Within r2SCAN ΔSCF on r2SCAN+rVV10 geometries, a surface Mo atom (bonded to 2 H and 10 Mo, and to Se of the adsorbate; 0.1 Å above the adsorbate-free surface's top heavy atom) beside reacted H2Se (split into Se (on Mo) and 2 × H (on Mo)) on bare Mo(110) (coverage 0.89 per nm²) (remark: its lab check passed, but had no case like this; other products may be lower) is found to have a Mo 3d5/2 BE (vs. E$_{F}$, one-point calibration to experiment) of 227.98 eV, a Mo 3d5/2 BE shift from the substrate signal of 0.08 eV, a Mo 3d5/2 initial-state shift vs. the substrate line of 0.25 eV and a relaxation contribution to the Mo 3d5/2 chemical shift with respect to the substrate peak of -0.17 eV.